Simulation summary

baddeleyite-type HfO2, Ba on the Hf site paired with Li in an interstitial position (Ba_Hf–Li_i), charge -1, atom: Ba with 8 O at 2.37 to 3.28 Å, part of the defect; DFT (r2SCAN); Bader charge of Ba (ground state): 1.57 e